Computed values

crystal	space group	case	functional	remark	surface energy per unit area [J/m^2]
GdPt2Si2(100)	P4/nmm, no. 129	-	r2SCAN+rVV10	-	1.63
ErNiSn4	Cmmm	(171) surface, no spin	DFT-r2SCAN	perhaps lowered by a distortion	0.74
PrSmS3	R-3	(01-12) surface	r2SCAN+rVV10	-	0.70
Ba2Al3Si(110)	Pmm2, no. 25	-	DFT-r2SCAN	-	0.78
Y4As3(0001)	R-3m, no. 166	-	DFT-r2SCAN	-	0.96
NbIBr2Cl(110)	C2/m, no. 12	-	r2SCAN+rVV10	-	0.23
SmNi2Sb2	P4/nmm	(103) surface, no spin	r2SCAN+rVV10	-	1.11
Ba2Mg3F10(10-1)	C2/m, no. 12	-	DFT-r2SCAN	-	0.70
Nb3Bi	Pm-3n	(100) surface	DFT-r2SCAN	-	1.87
GePSe(001)	Pnna, no. 52	-	r2SCAN+rVV10	-	0.15
BaNdGaO4(110)	I4mm, no. 107	-	DFT-r2SCAN	-	1.02
MnCo2Al4(101)	P4/mmm, no. 123	-	DFT-r2SCAN	-	1.94